{"compound": "AuPdRhTi", "space_group": "Pmmm, No. 47", "method": "r2SCAN meta-GGA", "mean Bader charge on titanium atoms [e]": 1.59, "mean Bader charge on rhodium atoms [e]": -0.50, "mean Bader charge on palladium atoms [e]": -0.42, "mean Bader charge on gold atoms [e]": -0.68}